PBEsol run on C diffusion along the Σ9 (221)[1-10] symmetric tilt grain boundary in fcc Rh (remark: the same calculation in r2SCAN missed its lab check) finished: energy of the segregated solute minus that at its most stable site in bulk Rh = -0.65 eV